B2 PdMn by DFT-r2SCAN (remark: not the ground state) -> near-Fermi-level density of states (DOS, window half-width ≈ 0.2 eV) 0.495 states/eV per atom, spin polarization near EF -46.82 %, max. atomic spin moment ms 4.101 μ_B; vs measured: PdMn (P4/mmm): ordered moment 4.4 μB (for Mn, neutron diffraction)
Cr3B4(100) surface [Immm, #71], film thickness 5.8 Å by DFT-PBEsol (remark: doubtful) -> near-Fermi-level density of states (DOS, window half-width ≈ 0.2 eV) 0.789 states/eV per atom
fluorite-type cobalt disilicide(110) surface, film thickness 11.4 Å by DFT-PBE -> near-Fermi-level density of states (DOS, window half-width ≈ 0.2 eV) 0.477 states/eV per atom
MgPb, (100) film, about 11 Å thick (on the ordered crystal's own axes) by DFT (LDA) -> near-Fermi-level density of states (DOS, window half-width ≈ 0.2 eV) 0.478 states/eV per atom